In2MnFeO6 in P-6m2, neutral point defect V(In), 30-atom supercell, elemental reference states by PBEsol -> defect formation enthalpy ΔHf 3.56 eV